{"formula": "amorphous InGaZnO4 of low density (4.75 g/cm³)", "case": "Zn atom (bonded to 4 O at 1.94 to 2.01 Å), defect-free, quenched sample 5", "xc": "LAK on r²SCAN geometries", "remark": "such values missed their lab check; a learned potential made the glass", "⁶⁷Zn quadrupolar coupling constant C_Q [MHz]": -14.4}